r²SCAN + transition-state theory with a kT/h prefactor gives a Ge-centred dangling bond with Si₂Ge back-bonds near the SiO2/Si0.25Ge0.75(001) interface with Si0.25Ge0.75 at its own relaxed lattice constant (0.9 Å into the Si0.25Ge0.75 from interface 1, total charge 0, reaction: Ge• + HF → Ge-F + H) (remark: one path at one site in one model; the released atom ends up bonded, not free; an end point may not be fully relaxed; the products have a lower arrangement; not checked against measurements) a log10 of the reverse-reaction rate per second with zero-point vibrational energy correction, 125 °C of 2.2 and a log10 of the reverse-reaction rate per second with zero-point vibrational energy correction, 400 °C of 6.8.
PBEsol ΔSCF on r²SCAN+rVV10 geometries gives a surface Si atom (bonded to 3 Si, and to Si of the adsorbate; 1.5 Å below the adsorbate-free surface's top heavy atom) beside reacted SiCl2 (turned into Cl2HOSi (with OH from the slab, on Si)) on Si(100)-(2×1), with one OH and one H on each dimer, and every OH on the same side of the row (coverage 0.85 per nm²) (remark: its lab check passed, but had no case like this; the surface is metastable, as it has a lower form; other products may be lower) a Si 2p3/2 core ionization energy (relative to the vacuum level of the surface with no adsorbate, calibrated using one experimental peak) of 103.87 eV and a Si 2p3/2 chemical shift referenced to the substrate's own Si 2p3/2 line of 0.16 eV.
r²SCAN on HSE06 geometries gives the Si_Hf–N_i complex in monoclinic hafnia (P21/c, No. 14) (charge +2, spin 1/2, about C1 symmetry, nucleus: Si with 4 O at 1.64 to 1.85 Å and 1 N at 1.78 Å, part of the defect, 1.78 Å from the atom with the most spin) (remark: the isotropic part lacks core polarization) an isotropic hyperfine constant a(²⁹Si) of 27.9 MHz and an anisotropic HF interaction constant b for ²⁹Si (defined by A∥ = a + 2b) of -0.86 MHz.
HISS + one-dimensional multiphonon theory with HSE06 coupling gives the C_Al–Vac_O complex in sapphire (aluminum oxide) (N↑ − N↓ equivalent to 0 μB at q = +1 and 1 μB at q = 0, higher-lying local minimum at q = +1) (remark: it has rearranged away from the named sites; one charge is never the lowest (negative U); such values missed their lab check badly, and real capture can be far faster) a direct nonradiative multiphonon hole capture cross section at room temperature, initial charge state 0 of 1.6e-22 cm².
r²SCAN ΔSCF gives an O atom (of a hydroxyl; neighbours Zn at 2.05 Å (which has 5 O), In at 2.21 Å (5 O), In at 2.50 Å (7 O); H at 0.979 Å; 0.98 Å from the defect) at interstitial H (charge -1; as a hydroxyl; nearest metals Zn at 2.6 Å, In at 2.9 Å, In at 2.9 Å, Ga at 3.0 Å and In at 3.1 Å) in a-InGaZnO (In:Ga:Zn = 3:1:1) (remark: a learned potential made the glass; it may ionize in a larger cell; metals trap two of the electrons, and in HSE06 such forms are almost never as stable as charge +1; without the cell's charged background, about 0.2 eV higher per unit of positive charge) an EB(O 1s) − ⟨EB(O 1s, defect-free film)⟩ of 0.35 eV.
r²SCAN+rVV10 predicts that a gain peak (mostly the bend of OH bonded to Hf and Si) in the infrared difference spectrum (after less before, reacting groups only, field normal to the surface, 20 cm-1 line width) of the step O-H* + Hf(NMe2)4 → O-Hf(NMe2)3* + HNMe2 on 4H-SiC(0001) surface with each topmost Si atom terminated by one OH group (cell area 1.0 nm²) (remark: an idealized termination; the product may have lower forms) has a harmonic frequency of 1144 cm-1.
r²SCAN+rVV10 predicts that a single Al adatom on Pt(111) under 1.5% of biaxial tension (remark: this method missed its lab check on metal adatoms; the slab's magnetism may be an artefact) has an Eb of the adatom relative to the free atom (negative = bound) of -5.362 eV.
transition-state theory on RPBE//r²SCAN+rVV10 predicts that the reaction C2H5* + H* → C2H6(g) (recombinative desorption) at the two atoms of one dimer (Ga-C2H5 and As-H) on otherwise clean GaAs(001) c(4×4)α (mid-block dimer, 1.28 nm² periodic cell) (remark: r2SCAN+rVV10 missed its lab check on barriers; the surface rearranged as it relaxed) has a log10[k(400 °C)/s⁻¹] of 2.9, a log10[k(550 °C)/s⁻¹] of 4.7 and a log10[k(700 °C)/s⁻¹] of 6.0.
r2SCAN meta-GGA gives an O atom (bonded to 4 Zn; 3.67 Å from the defect) at an O vacancy (charge 0; the missing O was bonded to 4 Zn; nearest metals Zn at 1.4 Å, Zn at 1.4 Å, Zn at 1.7 Å, Zn at 3.1 Å and Zn at 3.4 Å) in amorphous Ga-Zn oxide (Ga:Zn = 1:2) (remark: not checked against measurements; a learned potential made the glass; with the core hole its sign may differ) an initial-state ΔBE(O 1s) vs. the O mean in the defect-free film of 0.40 eV and an O 1s binding energy shift in the initial-state approximation, relative to the same atom without the defect of -0.12 eV.
ωB97M-V/SMD//B3LYP-D4 predicts that the aqueous cleavage of the Si-O bond of Si(CH3)2-O in the ring Si(CH3)2O(SiH2O) (a cluster model of a low-k organosilicate) by water (associative reaction in pure water with 3 more waters included explicitly) (remark: this method missed its lab check) has a ΔEel(separated reactants → reactant complex) of -18.6 kJ mol⁻¹, an electronic energy change from the separated reactants to the first transition state (forming the Si-O bond) of -14.2 kJ mol⁻¹, a relative electronic energy of the adduct intermediate (separated reactants set to zero) of -23.9 kJ mol⁻¹, an electronic energy of TS2 (Si-O bond cleavage) relative to the separated reactants of 0.5 kJ mol⁻¹ and an electronic energy change from the isolated reactants to the product complex of -126.3 kJ mol⁻¹.
DD-PBE0 on HSE06 geometries predicts that Al on Si's site next to La on Hf's site in HfSiO4 (I41/amd) (charge -1, spin 1/2, about C1 symmetry, nucleus: O with 1 Al at 1.69 Å, 1 Hf at 2.02 Å and 1 La at 2.35 Å, 2.47 Å from the atom with the most spin) has an isotropic hyperfine parameter a for ¹⁷O of -8.00 MHz, a uniaxial hyperfine constant b of the oxygen-17 nucleus (A∥ = a + 2b) of -18.8 MHz, an oxygen-17 quadrupole coupling constant (QCC) of 2.68 MHz and a Voronoi spin population of the atom of 0.104 electrons.
r2SCAN meta-GGA gives a pair of substitutional Zr and F atoms on the Cu sublattice of Cu (copper) (Fm-3m, No. 225) (supercell of 108 sites, pair distance 2.05 Å, ideal sites 2.53 Å apart, 4 shared host neighbours) a change in relaxation volume upon pair formation of 0.8 Å^3, a maximum displacement d_max of the host atoms of 0.27 Å, a QTAIM atomic charge q(Zr) of 1.70 e, a d_min(Zr-Cu) of 2.62 Å, a displacement of Zr from the ideal lattice site of 0.31 Å and a QTAIM atomic charge q(F) of -0.76 e.
HSE06 hybrid DFT gives the Ge_Y–N_O complex in cubic yttria (Ia-3, No. 206) (minimum-energy configuration at every charge state) (remark: not checked against measurements) a lowest diagonal component of the elastic dipole tensor in its principal axes, for charge state -2 and a Fermi level at the valence band edge (positive if it swells the crystal) of 8.3 eV, a median eigenvalue of Pij for q = -2 and EF = Ev (positive = lattice expansion) of 9.2 eV and a highest principal component of the elastic dipole tensor, P_max (charge state -2, Fermi level at the valence band maximum, positive for expansion of the host) of 14.1 eV.
r2SCAN meta-GGA predicts that an In atom (bonded to 5 O at 2.06 to 2.36 Å) in amorphous In2O3 (a-In2O3) (defect-free quenched configuration #6) (remark: such values missed their lab check, which had only other elements; a learned potential made the glass) has a QCC C_Q for In-115 of -302 MHz and a ηQ of 0.30.
PBEsol on rescaled r²SCAN geometries predicts that iodine trapped by the nitrogen vacancy in TaN (tantalum nitride) (P-62m, No. 189) (I coordinated by 5 Ta and 6 N) (remark: not checked against measurements; the small cell strains the interstitial, raising its energy; the small cell strains the trapped impurity, raising its energy) has a binding energy Eb between the vacancy and the I interstitial (zero-point vibrations omitted, positive if binding is favourable) of 3.30 eV and an I–vacancy binding energy (relative to interstitial I, positive for attraction, with r2SCAN ZPE correction) of 3.30 eV.
DFT-LDA predicts that layered hexagonal phase of GaN containing magnesium at 6.25% and tungsten at 2.08% of the cation sites, constrained to stay flat (zero stress, one Ga44Mg3WN48 special quasirandom structure (SQS)) (remark: not checked against measurements) has a lattice parameter a of 3.299 Å and a unit-cell dimension along the c axis of 4.638 Å.